DFT results

tetragonal RhTiZn [P4/nmm] was studied in r2SCAN, where its enthalpy of formation equals -0.58 eV/atom.
Within r²SCAN+rVV10, cubic Br₆Cs₂NaSb(110) [Fm3̄m] is found to have a surface energy σ of 0.24 J/m^2.
Within HSE06, tetragonal In₂S₄Te [I4/m] is found to have a calculated band gap Eg of 2.40 eV.
cubic Li₃NbS₄ [P4̄3m] was studied in r2SCAN, where its net spin moment equals 0.00 μB/atom.
Within BSE on r²SCAN, Cs3YF6 [I4/mmm] is found to have a X-ray linear dichroism (XLD) at the fluorine K edge of 0.68 Mb and an E_CBM − E_peak for the first F K-edge XANES peak (BSE) of 1.3 eV.
Within r²SCAN+rVV10, rhombohedral GeTeZr₂ [R3m] is found to have an enthalpy of formation of -0.99 eV/atom.
Mg2TaN3 [Cmc21] (temperature: 300, mass of: Mg, mass: 65.4) was studied in Boltzmann equation in the hybrid HSE06, with Mg's mass set to 65.4, where its ⟨κl⟩ (300 K, BTE, HSE06, one element assigned a different mass) equals 32.01 W/(m K), its κL along the highest-κL direction with one element's mass modified (BTE, HSE06, 300 K) equals 35.89 W/(m K), its phonon thermal conductivity κph in the lowest-κ direction at 300 K, from the Boltzmann equation with the HSE06 hybrid functional and a modified mass for one element equals 29.66 W/(m K), its HSE06 BTE anisotropy factor of κ_lat (max/min over directions) at T = 300 K with the mass of one atomic species changed equals 1.21, its average isotopically pure lattice thermal conductivity at 300 K (BTE, HSE06, atomic mass of one element changed) equals 34.58 W/(m K) and its mean frequency-normalised phonon broadening at 300 K from HSE06 Boltzmann transport with one element's atomic mass artificially changed equals 0.89 %.
Within r²SCAN+rVV10, orthorhombic ordered CdTe₀.₇₅Se₀.₂₅ [Pmm2] is found to have a K0 of 45 GPa.
tetragonal TiW₇(312) [P4/mmm] was studied in r²SCAN+rVV10, where its surface energy σ equals 4.02 J/m^2.
Within r2SCAN, monoclinic MgO₅Sn₂ [Cc] is found to have a calculated band gap Eg of 2.70 eV.
zinc-blende PoZn(110) was studied in r2SCAN, where its surface energy σ equals 0.25 J/m^2.
orthorhombic Al₆Co(111) [Cmcm] (non-spin-polarized) was studied in PBEsol, where its vacuum work function equals 4.15 eV.
Within HSE06, tetragonal Ga₂SeSi [I4̄2d] is found to have a volume of 23.4 A^3/atom.
cubic Cl₆MgTl₄ [Im3̄m] was studied in the Bethe-Salpeter equation (on r²SCAN's bands), where its BSE binding energy of the lowest singlet exciton equals 0.517 eV, its first bright exciton's oscillator strength in its most strongly absorbed polarisation equals 1.0 per nm³, its total oscillator strength of the first bright excitonic transition equals 0.99 per nm³, its energy of the first non-dark singlet exciton relative to the lowest singlet equals 59 meV and its first bright exciton energy above S1 equals 59 meV.
RbW2O6 [R3m] was studied in r²SCAN+DMFT at 600 K, paramagnetic, with an assumed rate for phonons, where its ρ(T = 600 K) calculated within DMFT equals 649 μΩ-cm and its DMFT Seebeck coefficient at 600 K equals -89.4 uV/K.
NbMoC [Fdd2] was studied in r²SCAN+rVV10, where its calculated band gap Eg equals 0.00 eV.